Simulation summary

| formula | space group | system | theory | remark | maximum zone-center phonon frequency (no LO-TO splitting) [cm-1] |
|---|---|---|---|---|---|
| Sn3STe2 | P-3m1 | -2% uniaxial strain along [0001] | GGA-PBE | without LO-TO splitting | 174 |